Computed values

formula	space group	case	method	remark	result
Lu3LaTe4F4	#44	-	SevenNet-0 (machine-learned potential)	-	atomic volume 21.5 Å^3/atom
AuPt5	#189	constrained to the Pt5Cu lattice	DFT (LDA)	-	D(E) averaged from about 0.2 eV below to about 0.2 eV above E_F 1.613 states/eV per atom
Sc3Pd2Ga3Si	P-62m	-	TM	-	E_form -0.77 eV atom⁻¹
YLiSe2	P-3m1	-	DFT (LDA)	-	E_form -1.72 eV atom⁻¹
Hg5CdSe3Te3	#156	-	HISS+SOC	doubtful: the gap is so narrow that the bands may be crossed or inverted	theoretical band-gap energy 0.13 eV
mercurous nitrite (HgNO2)	#14	6 GPa	HSE06+D3(BJ)	-	theoretical E_g^dir 2.443 eV
Sn3Ti2S4Se6	#156	-	BEEF-vdW	-	E_form -0.66 eV atom⁻¹
GaCs4I5	#79	-	DFT (PBEsol)	without LO-TO splitting	highest optical phonon frequency at Γ 108 cm-1
Ni4AgNb	#216	-	DFT (PBEsol)	-	E_form -0.18 eV atom⁻¹
Al2In3N3P2	#8	-	PET-OMAD-S (machine-learned potential)	-	atomic volume 16.6 Å^3/atom
Zr4CN3	#65	-	DFT (r2SCAN)	-	D(E) averaged from about 0.2 eV below to about 0.2 eV above E_F 0.277 states/eV per atom; Voigt–Reuss–Hill shear modulus 167.0 GPa; polycrystalline Young's modulus (Hill) 411.2 GPa; Poisson's ratio (Hill) 0.231; polycrystalline P-wave velocity 8.226 km/s; polycrystalline transverse sound velocity 4.866 km/s
A15 V3Au	Pm-3n	-2.4% biaxial strain in the (001) plane	r2SCAN+SOC	-	energy relative to the unstrained structure 23.39 meV/atom; average in-plane stress (σ_xx + σ_yy)/2 (tensile > 0) -11.52 GPa
NaCsS	#166	-	DFT (PBEsol)	without LO-TO splitting	highest optical phonon frequency at Γ 223 cm-1
Cd2AuAgCs2Se4	#12	-	DFT (PBEsol)	-	orientationally averaged effective hole mass (harmonic average) 0.667 m₀; Voigt–Reuss–Hill shear modulus 8.19 GPa; polycrystalline Young's modulus (Hill) 21.57 GPa; Γ-point frequency of the computational cell's topmost phonon branch 238.5 cm-1; formation energy referenced to the Cmme phases of CsAuCdSe2 and CsAgCdSe2 -2.116 meV/atom; Poisson's ratio (Hill) 0.316
Ba2ZrPbO6	Fm-3m	-	DFT (r2SCAN)	-	unit-cell edge length a 8.483 Å; crystallographic density D_x 7.281 g/cm^3; mean distance to the closest neighbouring atom 2.274 Å; minimum distance from Ba to its nearest neighbors 2.999 Å; longest Ba–neighbour distance in the first coordination sphere 2.999 Å
Mg2Hg4Se5S	Cm	-0.75% biaxial strain in the (100) plane	SevenNet-l3i5 (machine-learned potential)	-	energy relative to the unstrained structure 0.586 meV/atom; average in-plane stress (σ_xx + σ_yy)/2 (tensile > 0) -0.434 GPa